At the HSE06-D3(BJ)//r2SCAN+rVV10 level, the reaction O-H* + BCl3 → O-BCl2* + HCl (first ligand exchange) on α-phase Al2O3(0001) surface after hydroxylation, with an areal density of bridging OH of 15.3 nm⁻² (in-plane supercell area 1.37 nm²) (remark: not checked against measurements; other bonds change too) shows a reaction energy ΔE, separated reactants → separated products of -0.80 eV, an E_rxn with the gaseous product still adsorbed, relative to the separated reactants of -1.49 eV and a desorption energy of the gaseous product of 0.69 eV.

According to ωB97M-V/SMD//B3LYP-D4, the first transition state in the aqueous cleavage of the Si-N bond of Si(OH)2-NH in the ring Si(OH)2NH(SiH2NH) (a cluster model of silicon nitride) by OH⁻ (3 further explicit waters, etchant at 1 mol/L, associative path; at this point: Si-O forms) has a Wiberg bond index of the Si–N bond to the leaving group of 0.71, an IAO partial charge of the central Si of 1.80 e, an IAO charge on the leaving N of -1.19 e and a Wiberg bond index of the forming Si–O bond of 0.15.

At the dielectric-dependent range-separated hybrid r2SCAN level, Se_W in free-standing monolayer 2H-WSe2 (remark: an unsure charge correction; such values missed their lab check) shows a (-/2-) double acceptor level above the valence band of 2.68 eV, a (-/2-) double acceptor level below the conduction band of -0.11 eV and a (-1/-2) charge transition level relative to the vacuum level of -3.08 eV.

According to HSE06 on r2SCAN geometries, an In atom (bonded to 5 O at 2.06 to 2.26 Å) in InGaZnO4 in the amorphous state (defect-free quenched configuration #1) (remark: such values missed their lab check, which had only other elements; a learned potential made the glass) has an indium-115 quadrupolar coupling C_Q of 325 MHz.

At the r²SCAN level, oxygen hopping between interstitial positions in bcc tantalum (path: the lowest for long-range travel) (remark: the same calculation in PBEsol missed its lab check) shows a pressure derivative of the migration barrier, dE_m/dP of 3.1 Å³, a rate of change of the diffusion barrier with equibiaxial tensile strain in the (110) plane, lowest value over orientations of -47 meV/%, a biaxial strain sensitivity of the activation energy for migration, (110) plane, tension positive, signed maximum over orientations of -19 meV/%, a (∂E_m/∂ε)_min over orientations, uniaxial stress along [100], tension positive of -23 meV/% and a largest (most positive) strain coefficient of the migration energy among orientations, under uniaxial tension along [100] of 15 meV/%.

According to r2SCAN+rVV10, the etch step *RuOF2 + *F → RuOF3(g) (the Ru is an adatom, and takes F from the terrace) on Ru(0001) + 4.0 F nm⁻² (terrace) (1.01 nm² slab cell) (remark: not checked against measurements) has an energy of reaction forming the adsorbed product, lowest-energy structure found of 0.12 eV.

According to r²SCAN, the Cl_O-v_O complex in monoclinic zirconia (most stable geometry for each charge state) (remark: the supercell may bias an open shell's anisotropy; not checked against measurements) has a formation energy shift per percent of tensile biaxial (001) strain, q = +2, at E_F = E_V of -147 meV/% and a ∂E_form/∂ε for [100] uniaxial loading with free lateral relaxation, tensile strain positive, charge +2, Fermi energy at the VBM of 38 meV/%.

According to r²SCAN, β-Mn-type Mo3Al2C (relaxed using the r2SCAN functional) has an average Fermi velocity of 2.24 ×10⁵ m/s.

At the ωB97M-V//PBE0-D3(BJ) level, gaseous MoCpMe(CO)3 shows a ground-state multiplicity of 1.

At the RPBE//rev-vdW-DF2 level, the reaction Ir(MeCp)(cod)* → Ir(MeCp)* + cod* on Ir(111) (cod: 1,5-cyclooctadiene) (remark: DFT didn't follow the whole path) shows an apparent activation energy relative to the gas-phase reactant of 2.62 eV.

According to HSE06-D3//r2SCAN+rVV10, SiMe3(NMe2) adsorbed on 4H-SiC(0001), with one OH on each top Si atom (coverage 1.02 per nm², intact) (remark: not checked against measurements; an idealized termination) has a binding energy to the surface (negative if bound) of -0.63 eV.

According to LAK on r2SCAN geometries, an In atom (bonded to 5 O; 2.07 Å from the defect) at an O vacancy (charge +2; the missing O was bonded to 4 In; nearest metals In at 2.1 Å, In at 2.3 Å, In at 2.6 Å, In at 2.7 Å and Zn at 3.0 Å) in amorphous In-Zn oxide (In:Zn = 1:1) (remark: such values missed their lab check, which had only other elements; a learned potential made the glass; includes a lasting rearrangement of the glass) has an indium-115 quadrupolar coupling C_Q of -295 MHz.

At the PBEsol level, La-doped t-HfO2 (P42/nmc) with 6.25% cation substitution, 1.56% charge-compensating and 1.56% uncompensated O vacancies per O site (σ = 0, single SQS configuration, Hf30La2O62) (remark: not checked against measurements; the tetragonal cell is distorted, and is tetragonal only on average) shows an average ion-clamped dielectric constant ε_∞ of 5.31.

According to r²SCAN, an O vacancy near the interface of amorphous SiO2 on amorphous InGaZnO4 (model 2) (5.4 Å into the amorphous SiO2 from interface 1, total charge 0, reaction: Si-Si + a free H atom → Si• + H-Si, or a bridge of H) (remark: one path at one site in one model; a doubtful saddle; no saddle lies above both ends; not checked against measurements) has a reverse activation energy of 1.10 eV.

According to PBE0-D3(BJ)/SMD//B3LYP-D4, N(CH3)4⁺-assisted Si–O cleavage by aqueous OH⁻ in the Si(OSiH3)2(OH)-OSiH3 model of SiO2 (1 M pre-complexed etchant, +3 explicit H2O, associative route) (remark: this method missed its lab check) has a Gibbs energy of activation at 25 °C taken as the largest increase from the reactants or any preceding minimum of 69.0 kJ mol⁻¹ and a base-10 logarithm of the per-bond Eyring rate in s⁻¹ at 25 °C and a pre-associated etchant concentration of 1 mol L⁻¹ of 0.7.

At the HSE06 on r2SCAN+rVV10 geometries level, the P21/c monoclinic phase of ZrO2 with In dopants on 12.5% of cation sites and Ta co-dopants on 12.5% (σ = 0, single SQS configuration, Zr24In4Ta4O64) (remark: not checked against measurements) shows a total energy difference with respect to the polar Pca2_1 polymorph of -49.6 meV per formula unit.

At the CCSD(T)//PBE0-D3(BJ) level, the gas-phase reaction PCl2(NiPr2) → PCl2 + NiPr2 (remark: not checked against measurements) shows a BDE at 298 K of 301.4 kJ mol⁻¹.

At the r2SCAN+rVV10 level, a Mo atom (bonded to 6 C, and to Mo of the surface) of intact adsorbed Mo(CO)6 on bare Mo(110) (coverage 0.89 per nm²) (remark: partly dissociated, with a bond stretched by over 18%) shows a minimum bond distance r_min(Mo–C) of 2.00 Å, a d_max(Mo–C) of 2.51 Å, a Mo–Mo bond length to the surface of 2.69 Å and a height h above the top non-H atom of the adsorbate-free slab of 2.3 Å.

According to HSE06 on r2SCAN geometries, an O atom (bonded to 3 Ga at 1.83 to 1.95 Å) (the higher in coupling of 2 such) in amorphous Ga2O3 (defect-free, quenched sample 1) (remark: such values missed their lab check; a learned potential made the glass) has a nuclear quadrupole coupling constant C_Q of ¹⁷O of 4.57 MHz.

At the HSE06 level, interstitial H in amorphous In-Ga-Zn oxide (In:Ga:Zn = 3:2:1) (174-atom sample no. 1, Fermi level at the conduction band minimum, against ½H2) (remark: a learned potential made the glass; not checked against measurements) shows a formation energy of the most favorable site in the +1 charge state of -1.09 eV and a formation energy at the most stable site in charge state -1 (hydride only at charge -1) of 0.68 eV.

At the HSE06+D3(BJ)//r2SCAN+rVV10 level, W_4 cluster supported on a MoSe2 monolayer (adsorbed without reacting with the surface) (remark: the same calculation in r2SCAN+rVV10 missed its lab check; rests on an intact structure that is metastable against reacting with the surface; the program warned about an electronic state) shows an energy of the heaped or upright form less the flat-lying form of -0.86 eV.

At the transition-state theory on PBEsol with r2SCAN+rVV10's prefactor level, a single Ru adatom on bare MgO(100) (remark: the same calculation in r2SCAN+rVV10 missed its lab check on barriers) shows a single-path hopping rate in the most favourable direction at 25 °C of 550 s⁻¹, a single-path hopping rate in the most favourable direction at 100 °C of 46000 s⁻¹, a single-path hopping rate in the most favourable direction at 250 °C of 7.2e+06 s⁻¹ and a single-path hopping rate in the most favourable direction at 400 °C of 1.2e+08 s⁻¹.

According to r2SCAN+rVV10, the band of the antisymmetric N-C stretch of CH3 bonded to N (mixed with the rock of CH3 bonded to N; one mode per cell) at the reacting site before the step O-H* + O-Hf(C5H5)(NMe2)2* → (O)2Hf(C5H5)(NMe2)* + HNMe2 (earlier: HfCp(NMe2)3 binds at O-H and loses NMe2 as HNMe2) on a-SiO2 surface at a coverage of 4.1 OH/nm² (1.5 nm² per periodic cell) (remark: one small patch, and a learned potential made the glass) has an average bond length for the stretching mode of 1.455 Å, a Cartesian interatomic force constant along the bond of 19.6 eV/Å² and a portion of the band attributable to the stated motion of 47 %.

At the harmonic transition-state theory on rev-vdW-DF2 level, the reaction Rh(hfac)(CO)* → Rh(CO)* + hfac* on Rh(111) (hfac: hexafluoroacetylacetonate) (remark: this method missed its lab check on barriers) shows a log10(k_f/s⁻¹) at 200 °C of 5.8, a log10(k_f/s⁻¹) at 300 °C of 7.0, a log10(k_f/s⁻¹) at 400 °C of 7.9 and a log10 of the backward rate constant in site⁻¹ s⁻¹ at 300 °C and unit coverages of 8.7.

According to PBEsol on HSE06 geometries, O_i in bixbyite indium oxide (charge -1, spin 1/2, about C1 symmetry, nucleus: In with 7 O at 2.15 to 2.33 Å, 2.15 Å from the atom with the most spin) (remark: this charge is never the stable one; the isotropic part lacks core polarization) has a ¹¹⁵In isotropic hyperfine constant of -124 MHz and an anisotropic ¹¹⁵In hyperfine interaction constant b (A∥ = a + 2b) of -2.10 MHz.

According to HSE06, LiRuGa2 (Fm-3m) (remark: not checked against measurements) has an areal ballistic conductance for transport normal to the (001) plane of 0.865 ×10¹⁵ S/m², an areal ballistic conductance for transport normal to the (110) plane of 0.858 ×10¹⁵ S/m², an areal ballistic conductance for transport normal to the (111) plane of 0.851 ×10¹⁵ S/m² and an average Sharvin conductance per unit area over all plane orientations of 0.860 ×10¹⁵ S/m².

At the r2SCAN+rVV10 on rev-vdW-DF2 geometries level, an ordered monolayer of the amine C12H27N (R-NH2 → RNH2*, R = dodecyl) on clean cobalt (0001) surface (packing density 4.76 molecules/nm², 1 per supercell) (remark: this kind of calculation missed its lab check; such changes were mostly too negative) shows a work function difference (coated minus uncoated) of -3.04 eV.

According to r2SCAN-D4//ωB97X-D3(BJ), the gas-phase silylation Mo((CH3)3CN)2(N(CH3)2)2 + Si2H6 → Mo((CH3)3CN)2(N(CH3)2)(SiH3) + SiH3N(CH3)2 (remark: not checked against measurements) has a ΔH‡ (298 K, singlet path, vs. separated reactants) of 67.5 kJ mol⁻¹.

At the harmonic transition-state theory on rev-vdW-DF2 level, the surface reaction Al(C2H5)Br_ads → AlBr_ads + C2H5_ads on Al3Ta(110), Al termination (remark: this method missed its lab check on barriers; the saddle has no imaginary mode on a rigid slab) shows a log10(k_f/s⁻¹) at 200 °C of 3.4, a log10(k_f/s⁻¹) at 300 °C of 4.9 and a log10(k_f/s⁻¹) at 400 °C of 6.0.

At the rev-vdW-DF2//r2SCAN+rVV10 level, the reaction PH3(g) → PH2* + H* (dissociative adsorption) at two bonded surface atoms (bare Ge and bare Ge) on H-terminated Si(110) except at the reaction site (in-plane supercell area 1.25 nm²) (remark: not checked against measurements) shows an E_ads of the unreacted molecule (negative = bound) of -0.74 eV and an E_rxn (product vs. separated reactants) of -1.41 eV.

At the ωB97M-V/SMD//B3LYP-D4 with no outer waters level, [MoF(OH)2(H2O)3] dissolved in water (octahedral, S = 3/2) shows a WBO(Mo–F) of 0.50, a minimum Mo–OH Wiberg bond order of 0.60, a max Wiberg BO for Mo–hydroxo bonds of 0.61, a minimum Mo–water Wiberg bond order of 0.24 and a largest Wiberg index between molybdenum and any aqua ligand of 0.28.

At the DD-r2SCAN + one-dimensional multiphonon theory with HSE06 coupling level, Ti_i in beta-silicon nitride (net spin moment: 1 μB for charge -1, 0 μB for charge -2) (remark: one charge is never the lowest (negative U); a lower electronic state was found; such values missed their lab check badly, and real capture can be far faster) shows an electron capture cross-section σ_n at room temperature via direct multiphonon emission, defect charge q = -1 before capture of 4.1e-18 cm².